Q: What does r2SCAN meta-GGA give for an O vacancy with added F near the interface of SiO2 on the polar faces of 4H-SiC (model 3) (0.8 Å into a-SiO2 from interface 1, SiO2/4H-SiC(0001) (Si face)) (remark: one site in one model; the passivant doesn't stay bonded at the defect; its depth differs with its charge; the same calculation in HSE06 missed its lab check)?
A: The +1/0 trap level above the valence band edge of 4H-SiC is 0.94 eV.